rhombohedral BaSiF6 (space group R-3, rhombohedral) by optPBE-vdW → formation energy per atom -3.65 eV/atom; vs expt.: BaSiF6 (R-3m): formation enthalpy = -2894 kJ/mol (298 K)
CoPt3 (space group C2/m), spins parallel by AM05 → N(E) within ~0.4 eV of EF 1.195 states/eV per atom, spin polarisation in the vicinity of the Fermi level -26.60 %, largest local spin magnetic moment μ_spin 1.945 μB; vs expt.: CoPt3 (Cu3Au type, Pm-3m): ordered moment = 1.64 μB (for Co, atomically ordered)